DFT results

1. 4H-SiC(0001), with one OH on each top Si atom, band of the antisymmetric Si-O stretch of O bonded to two Si (one mode per cell) at the reacting site after the step O-H* + SiMe3(NMe2) → O-SiMe3* + HNMe2, 1.0 nm² cell: r2SCAN+rVV10 (remark: an idealized termination; the product may have lower forms) harmonic wavenumber 1053 cm-1, harmonic wavenumber with D in place of H 1054 cm-1
2. α-quartz SiO2 (P3221), B on Si's site next to S on O's site, charge +2, C1 symmetry, local vibrational mode: the 2nd highest of 2, mainly a stretch of O-B: PBEsol at r2SCAN's lattice (remark: its lab check passed, but had no case like this; may lie within the host's longitudinal optical band) harmonic wavenumber 1259 cm-1
3. Si (001) (2×1 phase, H-capped elsewhere), band of the Ge-Cl stretch of Cl bonded to Ge (one mode per cell) at the reacting site after the step SiH2Cl2(g) → SiH2Cl* + Cl* (at neighbouring atoms of two dimers in one row (bare Ge and bare Ge)), supercell cross-section 2.4 nm²: r2SCAN+rVV10 (remark: the product may have lower forms) harmonic wavenumber 381 cm-1, harmonic wavenumber with D in place of H 381 cm-1
4. hydroxylated monoclinic ZrO2(-111), with 4.5 bridging OH per nm², band of the bend of OH bonded to two Zr (the lower in wavenumber of 2 such; 2 modes per cell) at the reacting site before the step O-H* + HfCl4 → O-HfCl3* + HCl, 1.3 nm² cell: rev-vdW-DF2 (remark: such values missed their lab check in r2SCAN+rVV10) harmonic wavenumber (intensity-weighted mean) 699 cm-1
5. β-Si3N4(0001) (NH2: 6.0 nm⁻², NH: 6.0 nm⁻²), band of the free N-H stretch of hydrogen-bonded NH2 bonded to Hf and Si (one mode per cell) at the reacting site after the step N-H* + Hf(OMe)4 → N-Hf(OMe)3* + MeOH, supercell cross-section 1.5 nm²: rev-vdW-DF2 (remark: such values missed their lab check in r2SCAN+rVV10; the product may have lower forms) harmonic wavenumber 3385 cm-1
6. baddeleyite-type hafnium oxide, C–Sn defect pair (C(O)–Sn(Hf)), charge +2, at a 3-fold site of O, C1 symmetry, local vibrational mode: the 2nd highest of 3: PBEsol at r2SCAN's lattice (remark: its lab check passed, but had no case like this) harmonic wavenumber 942 cm-1
7. hydroxylated α-Al2O3(0001), with 15.3 bridging OH per nm², gain peak (mostly the O-H stretch of hydrogen-bonded OH bonded to two Al; the higher in wavenumber of 2 such) in the infrared difference spectrum (after less before, reacting groups only, field normal to the surface, 20 cm-1 line width) of the step O-H* + Hf(OMe)4 → O-Hf(OMe)3* + MeOH, 1.4 nm² cell: r2SCAN+rVV10 (remark: such values missed their lab check in r2SCAN+rVV10; the product may have lower forms) harmonic wavenumber 3454 cm-1